Simulation summary

MgZn2Al6 (C2/m) by DFT (r2SCAN) => plasma frequency 9.58 eV, rms Fermi velocity 12.4 ×10⁵ m/s, resistivity times mean free path 7.06 ×10⁻¹⁶ Ω m², lowest plasma frequency 8.84 eV, highest plasma frequency 10.21 eV, resistivity times mean free path along best axis 6.25 ×10⁻¹⁶ Ω m²
Sc6C3S (P21/m) by DFT (r2SCAN) => plasma frequency 1.48 eV, rms Fermi velocity 2.12 ×10⁵ m/s, resistivity times mean free path 52.1 ×10⁻¹⁶ Ω m², lowest plasma frequency 0.69 eV, highest plasma frequency 2.25 eV, resistivity times mean free path along best axis 25.0 ×10⁻¹⁶ Ω m²